Crystal	Space group	Method	⟨γ⟩_Wulff (MLIP-only slab relaxation) [J m-2]	Area fraction of the dominant facet family in the Wulff shape (slabs relaxed by MLIP only) [%]	Equilibrium crystal shape (ECS) flatness with MLFF-only slab relaxation	Wulff shape elongation (slabs relaxed with an MLIP only)	Wulff particle sphericity Ψ (slabs relaxed by MLFF only)
LaUSe2	R-3m	PET-OMat, on slabs that it relaxed and DFT didn't	0.50	100	1	1	0.81